Computed values

amorphous In-Ga-Zn-O (In:Ga:Zn = 5:1:3), Ga atom (bonded to 4 O; 3.06 Å from the defect) at interstitial H (charge -1; as H on metal; nearest metals Zn at 1.7 Å, Ga at 1.7 Å, Zn at 2.8 Å, Zn at 2.9 Å and Ga at 3.1 Å) by LAK on r2SCAN geometries (remark: such values missed their lab check; a learned potential made the glass; usually not the lowest form at this charge; includes a lasting rearrangement of the glass) → ⁷¹Ga quadrupole coupling constant (C_Q) -10.0 MHz
amorphous In-Ga-O with In:Ga = 1:5, Ga atom (bonded to 5 O; to 4 O without the defect; 3.57 Å from the defect) at interstitial H (charge -1; as a hydroxyl; nearest metals Ga at 2.4 Å, Ga at 2.7 Å, In at 2.7 Å, Ga at 2.9 Å and Ga at 3.6 Å) by r²SCAN (remark: such values missed their lab check; a learned potential made the glass; metals trap two of the electrons, and in HSE06 such forms are almost never as stable as charge +1; includes a lasting rearrangement of the glass) → ⁷¹Ga quadrupole coupling constant (C_Q) 10.9 MHz, EFG asymmetry parameter η 0.72
amorphous In-Ga-Zn-O (In:Ga:Zn = 1:3:6), Ga atom (bonded to 4 O; 3.88 Å from the defect) at an O vacancy holding one H (charge +1; as H on metal; the missing O was bonded to 1 In and 2 Zn; nearest metals Zn at 1.9 Å, In at 2.1 Å, Zn at 2.4 Å, Zn at 3.0 Å and Zn at 3.0 Å) by r²SCAN (remark: such values missed their lab check; a learned potential made the glass) → ⁷¹Ga quadrupole coupling constant (C_Q) 26.1 MHz, EFG asymmetry parameter η 0.41
amorphous In-Ga-Zn-O (In:Ga:Zn = 1:2:1), Ga atom (bonded to 4 O; 3.95 Å from the defect) at an O vacancy holding one H (charge -1; as H on metal; the missing O was bonded to 3 Ga; nearest metals In at 1.6 Å, Zn at 1.7 Å, In at 2.6 Å, Ga at 2.7 Å and Zn at 3.9 Å) by LAK on r2SCAN geometries (remark: such values missed their lab check; a learned potential made the glass; metals trap two of the electrons, and in HSE06 such forms are almost never as stable as charge +1) → ⁷¹Ga quadrupole coupling constant (C_Q) -8.5 MHz
InGaZnO₄ in a low-density amorphous state at 5.53 g/cm³, Ga atom (bonded to 4 O; 3.86 Å from the defect) at an O vacancy (charge 0; the missing O was bonded to 1 In, 1 Ga and 1 Zn; nearest metals Zn at 2.2 Å, In at 2.2 Å, Ga at 2.6 Å, Zn at 3.2 Å and Zn at 3.3 Å) by LAK on r2SCAN geometries (remark: such values missed their lab check; a learned potential made the glass; it may ionize in a larger cell) → ⁷¹Ga quadrupole coupling constant (C_Q) 19.5 MHz
amorphous In-Ga-Zn-O (In:Ga:Zn = 2:2:1), Ga atom (bonded to 4 O at 1.84 to 1.90 Å), defect-free, quenched sample 8 by HSE06 on r2SCAN geometries (remark: such values missed their lab check; a learned potential made the glass; the sign means little, as η is near 1) → ⁷¹Ga quadrupole coupling constant (C_Q) 10.5 MHz
amorphous In-Ga-Zn-O (In:Ga:Zn = 3:1:2), Ga atom (with a share of the trapped electrons; neighbours O at 1.88, 1.94 and 2.00 Å; nearest metal Zn at 2.42 Å; 4.23 Å from the defect) at interstitial H (charge -1; as a hydroxyl; nearest metals Zn at 2.4 Å, Zn at 2.4 Å, Zn at 2.5 Å, In at 2.8 Å and In at 2.9 Å) by r²SCAN (remark: such values missed their lab check; a learned potential made the glass; metals trap two of the electrons, and in HSE06 such forms are almost never as stable as charge +1) → ⁷¹Ga quadrupole coupling constant (C_Q) -28.3 MHz, EFG asymmetry parameter η 0.61
amorphous In-Ga-Zn-O (In:Ga:Zn = 3:1:1), Ga atom (bonded to 5 O at 1.88 to 2.01 Å), defect-free, quenched sample 2 by HSE06 on r2SCAN geometries (remark: such values missed their lab check; a learned potential made the glass) → ⁷¹Ga quadrupole coupling constant (C_Q) 7.3 MHz
amorphous In-Ga-Zn-O (In:Ga:Zn = 2:1:1), Ga atom (bonded to 4 O; 3.26 Å from the defect) at an O vacancy holding two H (charge +2; as one H on metal and a hydroxyl; the missing O was bonded to 1 In, 1 Ga and 2 Zn; nearest metals In at 1.8 Å, Zn at 2.0 Å, Zn at 2.2 Å, Ga at 2.4 Å and Zn at 3.6 Å) by LAK on r2SCAN geometries (remark: such values missed their lab check; a learned potential made the glass; the sign means little, as η is near 1) → ⁷¹Ga quadrupole coupling constant (C_Q) -17.0 MHz
amorphous In-Ga-O with In:Ga = 1:2, Ga atom (neighbours O at 1.85, 1.86 and 1.86 Å; H at 1.53 Å; nearest metal Ga at 2.94 Å; 1.53 Å from the defect) at interstitial H (charge -1; as H on metal; nearest metals Ga at 1.5 Å, Ga at 2.1 Å, In at 2.8 Å, Ga at 2.8 Å and In at 2.9 Å) by r²SCAN (remark: such values missed their lab check; a learned potential made the glass; usually not the lowest form at this charge) → ⁷¹Ga quadrupole coupling constant (C_Q) -16.6 MHz, EFG asymmetry parameter η 0.52
Ga₂O₃ (amorphous), Ga atom (with a share of the trapped electrons; neighbours O at 1.91, 1.93 and 1.95 Å; nearest metal Ga at 2.45 Å; 1.14 Å from the defect) at an O vacancy holding one H (charge -1; as H on metal; the missing O was bonded to 3 Ga; nearest metals Ga at 1.1 Å, Ga at 1.6 Å, Ga at 2.5 Å, Ga at 3.1 Å and Ga at 3.4 Å) by LAK on r2SCAN geometries (remark: such values missed their lab check; a learned potential made the glass; metals trap two of the electrons, and in HSE06 such forms are almost never as stable as charge +1) → ⁷¹Ga quadrupole coupling constant (C_Q) -17.1 MHz, EFG asymmetry parameter η 0.58
amorphous In-Ga-O with In:Ga = 2:1, Ga atom (bonded to 5 O; to 4 O without the defect; 3.87 Å from the defect) at interstitial H (charge -1; as H on metal; nearest metals In at 1.8 Å, In at 2.2 Å, Ga at 2.3 Å, In at 2.6 Å and Ga at 3.5 Å) by HSE06 on r2SCAN geometries (remark: such values missed their lab check; a learned potential made the glass; usually not the lowest form at this charge) → ⁷¹Ga quadrupole coupling constant (C_Q) 28.1 MHz
amorphous In-Ga-Zn-O (In:Ga:Zn = 4:1:1), Ga atom (bonded to 4 O; to 5 O without the defect; 2.00 Å from the defect) at an O vacancy (charge 0; the missing O was bonded to 1 In and 2 Ga; nearest metals Ga at 1.4 Å, In at 1.9 Å, Ga at 2.0 Å, In at 3.5 Å and In at 3.6 Å) by r²SCAN (remark: such values missed their lab check; a learned potential made the glass; the sign means little, as η is near 1) → ⁷¹Ga quadrupole coupling constant (C_Q) -20.8 MHz, EFG asymmetry parameter η 0.96
amorphous In-Ga-Zn-O (In:Ga:Zn = 1:3:2), Ga atom (bonded to 4 O; 3.78 Å from the defect) at interstitial H (charge +1; as a hydroxyl; nearest metals Ga at 2.5 Å, Zn at 2.7 Å, In at 2.8 Å, Ga at 3.4 Å and Ga at 3.4 Å) by LAK on r2SCAN geometries (remark: such values missed their lab check; a learned potential made the glass) → ⁷¹Ga quadrupole coupling constant (C_Q) -11.4 MHz
amorphous Ga-Zn-O with Ga:Zn = 2:1, Ga atom (bonded to 4 O at 1.83 to 1.88 Å), defect-free, quenched sample 2 by LAK on r2SCAN geometries (remark: such values missed their lab check; a learned potential made the glass) → ⁷¹Ga quadrupole coupling constant (C_Q) -8.1 MHz
amorphous In-Ga-Zn-O (In:Ga:Zn = 1:1:2), Ga atom (bonded to 4 O at 1.81 to 1.86 Å), defect-free, quenched sample 2 by r2SCAN with semicore states (remark: such values missed their lab check; a learned potential made the glass) → ⁷¹Ga quadrupole coupling constant (C_Q) 13.6 MHz
amorphous In-Ga-Zn-O (In:Ga:Zn = 2:3:1), Ga atom (bonded to 4 O; 3.40 Å from the defect) at interstitial H (charge +1; as a hydroxyl; nearest metals Ga at 2.4 Å, Ga at 2.5 Å, Ga at 2.8 Å, Ga at 2.8 Å and In at 3.2 Å) by LAK on r2SCAN geometries (remark: such values missed their lab check; a learned potential made the glass) → ⁷¹Ga quadrupole coupling constant (C_Q) -27.2 MHz
amorphous In-Ga-Zn-O (In:Ga:Zn = 1:4:1), Ga atom (bonded to 4 O; 3.41 Å from the defect) at an O vacancy (charge 0; the missing O was bonded to 1 In and 2 Ga; nearest metals Ga at 1.3 Å, Ga at 1.7 Å, In at 2.5 Å, Ga at 3.1 Å and Ga at 3.4 Å) by HSE06 on r2SCAN geometries (remark: such values missed their lab check; a learned potential made the glass) → ⁷¹Ga quadrupole coupling constant (C_Q) 15.7 MHz
amorphous In-Ga-Zn-O (In:Ga:Zn = 3:2:1), Ga atom (bonded to 4 O; 3.97 Å from the defect) at interstitial H (charge +1; as a hydroxyl; nearest metals Ga at 2.4 Å, Zn at 2.5 Å, Ga at 3.1 Å, In at 3.2 Å and Zn at 3.7 Å) by r²SCAN (remark: such values missed their lab check; a learned potential made the glass) → ⁷¹Ga quadrupole coupling constant (C_Q) -12.8 MHz, EFG asymmetry parameter η 0.66
amorphous In-Ga-O with In:Ga = 3:1, Ga atom (bonded to 4 O at 1.83 to 1.88 Å) (the lower in coupling of 2 such), defect-free, quenched sample 2 by HSE06 on r2SCAN geometries (remark: such values missed their lab check; a learned potential made the glass) → ⁷¹Ga quadrupole coupling constant (C_Q) 6.5 MHz
amorphous In-Ga-O with In:Ga = 1:1, Ga atom (bonded to 5 O; 3.75 Å from the defect) at an O vacancy holding one H (charge +1; as H on metal; the missing O was bonded to 2 In and 2 Ga; nearest metals In at 2.2 Å, Ga at 2.4 Å, Ga at 2.4 Å, In at 2.8 Å and Ga at 3.4 Å) by r²SCAN (remark: such values missed their lab check; a learned potential made the glass) → ⁷¹Ga quadrupole coupling constant (C_Q) 12.9 MHz, EFG asymmetry parameter η 0.38
amorphous Ga-Zn-O with Ga:Zn = 1:2, Ga atom (bonded to 4 O; 3.67 Å from the defect) (the lower in coupling of 2 such) at an O vacancy holding one H (charge -1; as H on metal; the missing O was bonded to 2 Ga and 2 Zn; nearest metals Ga at 1.8 Å, Zn at 2.6 Å, Zn at 2.8 Å, Zn at 3.3 Å and Zn at 3.4 Å) by r²SCAN (remark: such values missed their lab check; a learned potential made the glass; metals trap two of the electrons, and in HSE06 such forms are almost never as stable as charge +1; includes a lasting rearrangement of the glass) → ⁷¹Ga quadrupole coupling constant (C_Q) -11.3 MHz, EFG asymmetry parameter η 0.17
amorphous In-Ga-Zn-O (In:Ga:Zn = 1:1:4), Ga atom (bonded to 4 O; 2.75 Å from the defect) at interstitial H (charge +1; as a hydroxyl; nearest metals Zn at 2.3 Å, Zn at 2.5 Å, Zn at 2.5 Å, In at 2.6 Å and Ga at 2.7 Å) by HSE06 on r2SCAN geometries (remark: such values missed their lab check; a learned potential made the glass) → ⁷¹Ga quadrupole coupling constant (C_Q) -15.9 MHz
amorphous In-Ga-Zn-O (In:Ga:Zn = 4:2:3), Ga atom (bonded to 4 O at 1.81 to 1.87 Å) (the lower in coupling of 2 such), defect-free, quenched sample 1 by HSE06 on r2SCAN geometries (remark: such values missed their lab check; a learned potential made the glass; the sign means little, as η is near 1) → ⁷¹Ga quadrupole coupling constant (C_Q) -13.3 MHz
amorphous In-Ga-Zn-O (In:Ga:Zn = 10:1:1), Ga atom (bonded to 4 O at 1.79 to 1.87 Å), defect-free, quenched sample 2 by r²SCAN (remark: such values missed their lab check; a learned potential made the glass) → ⁷¹Ga quadrupole coupling constant (C_Q) -14.7 MHz, EFG asymmetry parameter η 0.84